* GaAl2P3 (P3m1), (11-20) slab, film 3.9 angstroms in thickness: PET-OMat-S (machine-learned potential) surface energy 0.7 J/m²
* Ni3AgZn4 (Cmmm), (010) slab, film 6.0 angstroms in thickness: PBE (remark: doubtful: it includes the strain energy of another functional's geometry) surface energy 1.6 J/m²
* orthorhombic nickel germanide, (010) slab, film 8.6 angstroms in thickness: PBEsol surface energy 1.7 J/m²
* manganese phosphide (Pnma), (100) slab, film 5.2 angstroms in thickness: PBEsol surface energy 2.8 J/m²
* Ta4InTe4Se4 (F-43m), (001) slab, film 5.6 angstroms in thickness: PBEsol (remark: doubtful: it includes the strain energy of another functional's geometry) surface energy 0.4 J/m²
* ScIn2GaN4 (R-3m), (11-20) slab, film 8.0 angstroms in thickness: r²SCAN (remark: doubtful: it includes the strain energy of another functional's geometry) surface energy 2.0 J/m²
* Bi2Sb2Se3Te3 (Cm), (010) slab, film 8.4 angstroms in thickness: PBE surface energy 0.2 J/m²
* orthorhombic lanthanum tantalate, (010) slab, film 15.0 angstroms in thickness: MACE-MPA-0+D3(BJ) (machine-learned potential) surface energy 1.0 J/m²
* wurtzite indium antimonide (P63mc), (11-20) slab, film 6.9 angstroms in thickness: revTPSS (remark: doubtful: it includes the strain energy of another functional's geometry) surface energy 0.3 J/m²
* SnSiO4 (Cmmm), (010) slab, film 13.0 angstroms in thickness: r2SCAN+rVV10 (remark: doubtful: it includes the strain energy of another functional's geometry) surface energy 1.7 J/m²
* RhCo4Ni2 (R3m), (11-20) slab, film 3.8 angstroms in thickness: SevenNet-l3i5 (machine-learned potential) surface energy 2.3 J/m²
* HfTiO4 (P21), (001) surface, 10.1 Å film: PBEsol surface energy 2.6 J/m²